Calculations on SrTiO₃ (perovskite, 8 f.u. cell, 3 Hf in place of Ti) (SG P1, 1 SQS cell, unstressed, pc axes a ≤ b ≤ c) with GGA-PBEsol (remark: not checked against measurements; the cell is polar, so this may be a frozen ferroelectric's response; omits the quantum motion that keeps real SrTiO3 non-polar; includes local shifts around the defects) yield an ionic dipole moment per unit volume from formal charges of 13.8 μC/cm2. Calculations on zincblende GaN doped with O on 6.25% of anion sites and compensated by vacancies on 2.08% of cation sites (fully relaxed Ga₄₇N₄₅O₃ supercell) with HSE06 on r2SCAN+rVV10 geometries (remark: not checked against measurements) yield a ΔE relative to wurtzite of 21.4 meV per formula unit. Calculations on an O3≡Si• dangling bond near the SiO₂/Si₀.₇₅Ge₀.₂₅(001) interface, with the Si₀.₇₅Ge₀.₂₅ pseudomorphically strained to Si (3.6 Å into the amorphous SiO2 from interface 2, total charge 0, reaction: Si-Cl + H2O → Si-OH + HCl) with r2SCAN+rVV10 + transition-state theory with a kT/h prefactor (remark: one path at one site in one model; the reactants have a lower arrangement; not checked against measurements) yield a lg(kf/s⁻¹), ZPE-corrected, at 125 °C of -1.3 and a lg(kf/s⁻¹), ZPE-corrected, at 400 °C of 4.7. Calculations on polar orthorhombic (Pca21) Hf0.5Zr0.5O2 with Al on 3.12% of the cation sites and F on 1.56% of the anion sites (stress-free, one quasi-random Zr16Hf15AlO63F cell) with LDA (remark: not checked against measurements) yield an a lattice parameter of 5.199 Å, a cell length b of 4.987 Å and a lattice parameter c of 5.012 Å. Calculations on (benzene)(1,3-cyclohexadiene)ruthenium adsorbed on bare cobalt(0001) (supercell area of 0.84 nm²) with r2SCAN+rVV10 (remark: crowded by its periodic images; the adsorbed molecule has a nearly broken bond) yield an adsorption-induced change in cell dipole moment, positive with the positive end outward of 0.83 e Å, a work-function shift on adsorption of -1.78 eV, a ΔE_ZPE of adsorption of -0.14 eV and an entropy change on adsorption (harmonic approximation, 250 °C, 1 bar) of -188 J/(mol K). With transition-state theory on rev-vdW-DF2//r2SCAN+rVV10, we obtain for the reaction H2 → H* + H* on bare tungsten(110) (surface cell area 1.13 nm², p = 10 Pa) (remark: r2SCAN+rVV10 missed its lab check on barriers; the adsorbed molecule has a nearly broken bond) a lg(k/s⁻¹) for the reaction starting from the adsorbed state, 250 °C of 13.0. With transition-state theory on optB88-vdW//r2SCAN+rVV10, we obtain for the reaction [C4H10O3P]* + Ru(chd)(CO)3 → [C4H10O3P]Ru(chd)(CO)2* + CO (Ru(chd)(CO)3 = tricarbonyl(1,3-cyclohexadiene)ruthenium) at a full inhibitor layer of butylphosphonic acid (bound by BuPO3H2 → PC4H10O3* + ½ H2; 5.6 per nm²), less one molecule per cell, on clean (100)-oriented TiN surface (surface cell area 1.78 nm², p = 10 Pa) (remark: not checked against measurements; from a constrained structure, not a true saddle; the final products' energy is unknown; with estimated vibrations) a log10 of the site-normalized net reaction rate in s⁻¹ at 150 °C, with competing channels neglected of -46.8, a log10 of the site-normalized net reaction rate in s⁻¹ at 250 °C, with competing channels neglected of -38.4 and a log10 of the site-normalized net reaction rate in s⁻¹ at 350 °C, with competing channels neglected of -32.7. With harmonic transition-state theory on rev-vdW-DF2, we obtain for SiHCl₃_ads → SiCl₃_ads + H_ads on silicon-terminated Mo₃Si(110) (remark: this method missed its lab check on barriers; the saddle is mainly another motion than the bond's breaking) a log10(kf/s⁻¹) at 200 °C of 12.1, a log10(kf/s⁻¹) at 300 °C of 12.1, a log10(kf/s⁻¹) at 400 °C of 12.1, a log10 of the backward rate constant in site⁻¹ s⁻¹ at 300 °C and unit coverages of 4.9 and a log10 of the probability of reaction per surface impingement from the gas at 300 °C of -0.2. With r²SCAN, we obtain for a Ga atom (bonded to 5 O; to 4 O without the defect; 3.13 Å from the defect) at interstitial H (charge +1; as a hydroxyl; nearest metals Ga at 2.4 Å, Ga at 2.5 Å, Zn at 2.7 Å, Ga at 3.0 Å and Ga at 3.1 Å) in InGaZnO₄ with an amorphous structure (remark: such values missed their lab check; a learned potential made the glass) a ⁷¹Ga QCC (C_Q) of 8.5 MHz and an asymmetry parameter of the nuclear quadrupole interaction of 0.13. With PBE0-D3(BJ)//ωB97X-D3(BJ), we obtain for the gas-phase ion-pair formation e⁻ + IrH(CO)3 → IrH(CO)2⁻ + CO⁺ + e⁻ (remark: not checked against measurements) an Eth (thermochemical, 0 K) of 14.39 eV. With RPBE//rev-vdW-DF2, we obtain for N2H4 adsorbed on Ru(10-11) (remark: the same calculation in rev-vdW-DF2 missed its lab check on binding energies) a harmonic-oscillator adsorption free energy at 10 Pa, 200 °C of 0.33 eV, a harmonic-oscillator adsorption free energy at 10 Pa, 300 °C of 0.59 eV and a harmonic-oscillator adsorption free energy at 10 Pa, 400 °C of 0.85 eV. Calculations on the gas-phase dissociative ionization e⁻ + Ga(SMe)3 → Ga(SMe)2⁺ + SMe + 2 e⁻ with r2SCAN-D4//ωB97X-D3(BJ) (remark: not checked against measurements) yield an Eth (thermochemical, 0 K) of 10.01 eV.